| crystal | symmetry | system | method | result |
|---|---|---|---|---|
| rhombohedral Ge$_{5}$N$_{8}$Si | No. 166 | -1.5% isotropic strain within the (0001) plane | DFT-PBE | reciprocal of the direction-averaged inverse hole effective mass 0.781 m0; mean biaxial stress (tension positive) -9.766 GPa |
| orthorhombic CGeSiSn | No. 31 | - | DFT-PBEsol | distance from C to its farthest first-shell neighbor 1.879 Å |
| zinc-blende AlP | F-43m | - | SevenNet-l3i5 (machine-learned potential) | volume 20.8 Å³/atom |
| hexagonal Al$_{2}$Mn$_{6}$Pt | No. 189 | under an applied pressure of 5 GPa | PET-OMat-S (machine-learned potential) | volume 12.4 Å³/atom |